Task: estimate the SevenNet-l3i5 (machine-learned potential) result for SnSi5Ge6 (C2, #5).
Answer: Debye temperature from elastic constants 331.6 K

Q: What does r2SCAN give for HfOS (P213)?
A: The polycrystalline Poisson's ratio ν (Hill average) is 0.312, the longitudinal sound velocity vl (polycrystalline) is 5.383 km/s, the transverse sound velocity vt of the polycrystalline aggregate is 2.812 km/s and the Debye temperature from elastic constants is 377.4 K.

Q: What does PBEsol give for WVO4 (Pnc2)?
A: The ΔEf is -2.21 eV atom⁻¹.

Q: What does PBEsol give for CrGaO3 (R32) (+1.5% biaxial strain in the (0001) plane) (remark: doubtful)?
A: The hole eff. mass (directional harmonic avg.) is 3.425 m_0.

Q: What does r2SCAN give for MnSeO4 (Cmcm, #63) (without spin polarization)?
A: The mass per unit volume is 4.793 g/cm3 and the mean nearest-neighbour (NN) spacing is 1.757 Å.
Measurements on MnSeO4 (α, NiSO4 type, Cmcm) find a density of 4.175 g/cm³ (X-ray density).

Q: What does r2SCAN give for In5AlN6 (P-4m2, #115) (+2.25% biaxial strain parallel to (001))?
A: The volume per atom is 14.8 A^3/atom.

Q: What does PET-OMat-S (machine-learned potential) give for FeCoPtNi5 (P4/mmm, #123) (under uniaxial strain of +2.4% in the [110] direction)?
A: The volume per atom is 11.7 A^3/atom.

Task: estimate the r2SCAN+rVV10 result for ordered W0.5Mo0.5S1.5Se0.5 (P3m1, #156).
Answer: volume per atom 18.7 A^3/atom